Calculated properties

According to TASK, Ge on Ga's site with added H near the interface of Al2O3 on cation-terminated In0.5Ga0.5As(001) (3.6 Å into the In0.5Ga0.5As from interface 1, the upper cation-terminated (001) face of In0.5Ga0.5As against Al2O3) (remark: one site in one model; a metastable level in HSE06; the passivant doesn't stay bonded at the defect; includes a wider rearrangement of the stack; the same calculation in HSE06 missed its lab check) has an Et − Ev (+2/+1), In0.5Ga0.5As of 0.78 eV.